Calculated properties

Al2Cu2FeHf2Pd in Pmm2, No. 25, V_Al^{×} defect, 32-atom cell by r2SCAN meta-GGA → electronic density of states near the Fermi level (within about 0.4 eV) 0.471 states/eV per atom, total spin magnetic moment of the cell 0.000 μB, maximum atom-resolved spin moment 1.960 μB
C7GeSi8 in Pmm2, No. 25, B_C defect (site 2 of 5), 1 in 14 by r²SCAN+D3(BJ)-ATM → electronic density of states near the Fermi level (within about 0.4 eV) 0.023 states/eV per atom
Nb3PdPtTa3 in R3, No. 146 by r2SCAN meta-GGA → electronic density of states near the Fermi level (within about 0.4 eV) 0.975 states/eV per atom, energy of mixing ΔE_mix (reference states: Ta3Nb3Pt2 and Ta3Nb3Pd2, both in space group R32) -1.657 meV/atom
α-CTa2, Ga_Ta defect, 5.56% Ga by r²SCAN-L → electronic density of states near the Fermi level (within about 0.4 eV) 0.281 states/eV per atom
AsCuSe in Pnma, No. 62 by r²SCAN+SOC → electronic density of states near the Fermi level (within about 0.4 eV) 0.129 states/eV per atom
HfSe2Te2Ti in P-3m1, No. 164, Se_Te^{×} defect, 54-atom cell by HSEsol → electronic density of states near the Fermi level (within about 0.4 eV) 0.310 states/eV per atom
Ni3O8SbZn2 in R-3m, No. 166, Ga_Zn defect, 1 in 4 by HSE06 hybrid DFT (remark: not the ground state) → electronic density of states near the Fermi level (within about 0.4 eV) 0.134 states/eV per atom, spin polarisation near the Fermi level 99.90 %, total spin magnetic moment of the cell 11 μB, maximum atom-resolved spin moment 1.665 μB
Pd7PtGe4Si4 in Cm, far pair by optB88-vdW → electronic density of states near the Fermi level (within about 0.4 eV) 0.263 states/eV per atom
CoSb2Ti6 in P-62m, No. 189, Sb_Ti^{×} defect (14-fold site), 27-atom cell by r²SCAN+rVV10 → electronic density of states near the Fermi level (within about 0.4 eV) 0.793 states/eV per atom
BGaPSb in Cm, No. 8, V_B^{×} defect (site 3 of 3), 24-atom cell by rev-vdW-DF2 → electronic density of states near the Fermi level (within about 0.4 eV) 0.160 states/eV per atom
AlIn3Y12 in P4/mmm, No. 123, Sn_In defect (site 2 of 2), 1 in 6 by DFT (PBEsol) → electronic density of states near the Fermi level (within about 0.4 eV) 1.152 states/eV per atom
Al4BaMg8 in I4/mmm, No. 139, Ca_Mg defect (10-fold site), 1 in 32 by r2SCAN meta-GGA → electronic density of states near the Fermi level (within about 0.4 eV) 0.383 states/eV per atom
CaPd6Ta in P4/mmm, No. 123, V_Ta^{×} defect, 32-atom cell by r2SCAN meta-GGA (remark: doubtful) → electronic density of states near the Fermi level (within about 0.4 eV) 0.656 states/eV per atom
Heusler Co2GaMn in Fm-3m, No. 225, Bi_Co defect, 1 in 16 by DFT (PBEsol) → electronic density of states near the Fermi level (within about 0.4 eV) 0.646 states/eV per atom, spin polarisation near the Fermi level 39.21 %, total spin magnetic moment of the cell 35.01 μB, maximum atom-resolved spin moment 2.788 μB
CrPd6V in P4/mmm, No. 123, C_i^{×} defect, 32-atom cell by DFT (PBEsol) → electronic density of states near the Fermi level (within about 0.4 eV) 0.931 states/eV per atom, spin polarisation near the Fermi level 57.99 %, total spin magnetic moment of the cell 15.58 μB, maximum atom-resolved spin moment 3.120 μB
RuCuAl4 in I4/mmm, neutral Al vacancy, 24-atom cell by r2SCAN meta-GGA → electronic density of states near the Fermi level (within about 0.4 eV) 0.407 states/eV per atom
Al3Pt2 in P-3m1, No. 164, Hf_Al defect (6-fold site), 1 in 18 by HSE06 hybrid DFT → electronic density of states near the Fermi level (within about 0.4 eV) 0.186 states/eV per atom
MgLaCu2Si2 in C2/m by SOGGA11 → electronic density of states near the Fermi level (within about 0.4 eV) 0.368 states/eV per atom
AgB2CuF10 in P4, No. 75 by SCAN → electronic density of states near the Fermi level (within about 0.4 eV) 0.070 states/eV per atom, spin polarisation near the Fermi level -40.15 %, maximum atom-resolved spin moment 0.833 μB
La5Pd5Zn2 in C2/m, No. 12, V_La^{×} defect (10-fold site), 36-atom cell by DFT (PBEsol) → electronic density of states near the Fermi level (within about 0.4 eV) 0.696 states/eV per atom
Co2Ni3Pd3 in Cm, No. 8, Cu_Pd defect (next to 4 Co, 5 Ni and 3 Pd), 1 in 9 by N12 → electronic density of states near the Fermi level (within about 0.4 eV) 1.315 states/eV per atom, spin polarisation near the Fermi level -62.36 %, total spin magnetic moment of the cell 17.84 μB, maximum atom-resolved spin moment 1.739 μB
Au3CuMg in C2/c, No. 15, Au_Mg^{×} defect, 30-atom cell by r²SCAN+SOC → electronic density of states near the Fermi level (within about 0.4 eV) 0.285 states/eV per atom
Ti2ZnN in P63/mmc by SOGGA → electronic density of states near the Fermi level (within about 0.4 eV) 0.552 states/eV per atom
PPd6Sb2 in P31m, No. 157, V_Pd^{×} defect (11-fold site), 27-atom cell by r²SCAN+rVV10 → electronic density of states near the Fermi level (within about 0.4 eV) 0.479 states/eV per atom